Calculations on a neutral nickel-site vacancy (V_Ni) in epsilon-FeSi-type NiSi (32 atoms/cell) with GGA-PBEsol yield a mean outward shift of the defect site's first shell of neighbours of -0.077 Å and a largest shift of a host atom of 0.141 Å.
Calculations on a neutral Al vacancy in Zr5Al2C3 [C2/m] (30-atom cell) with r²SCAN yield a mean outward shift of the defect site's first shell of neighbours of 0.004 Å and a largest shift of a host atom of 0.060 Å.
Calculations on a neutral tungsten antisite on the molybdenum site (W_Mo) (site 1 of 2) in Mo3WS8 [Imm2, No. 44] (24-atom supercell, referenced to the pure elements) with r²SCAN (remark: doubtful: it includes the strain energy of another functional's geometry) yield a formation energy of 0.22 eV.
With GGA-PBEsol, we obtain for the BaScGa8(010) surface [C2/m, No. 12] (6.9 Å slab) (remark: doubtful) a density of states within about 0.2 eV of the Fermi level of 0.456 states/eV per atom.
With GGA-PBEsol, we obtain for the CoNi(001) surface [Fd-3m, No. 227] (3.5 Å slab) a work function of 4.88 eV.
Calculations on the TiSiN2O(010) surface [Cc, No. 9] (5.8 Å slab) with HSE06 yield an ionization energy of 5.97 eV.
With SevenNet-0+D3(BJ) (machine-learned potential), we obtain for the scheelite-type AgReO4(001) surface (8.7 Å slab) a surface energy of 0.38 J/m².
With GGA-PBEsol, we obtain for Ga2AlInAsSb3 [Cm, No. 8] (remark: doubtful) a shear modulus (Hill average) of 28.11 GPa, a Young's modulus (Hill average) of 71.50 GPa, a Poisson's ratio (Hill average) of 0.272, a Vickers hardness (empirical estimate) of 4.244 GPa, a longitudinal speed of sound in a polycrystal of 4.135 km/s and a transverse speed of sound in a polycrystal of 2.314 km/s.